compound; space group; case; functional; shear modulus (Hill average) [GPa]; Young's modulus (Hill average) [GPa]; Poisson's ratio (Hill average); longitudinal speed of sound in a polycrystal [km/s]; transverse speed of sound in a polycrystal [km/s]; elastic Debye temperature [K]
Pd2SiGe; P21/c; 2 + 2 superlattice; PET-OMAD-S (machine-learned potential); 50.90; 136.8; 0.344; 4.985; 2.434; 329.0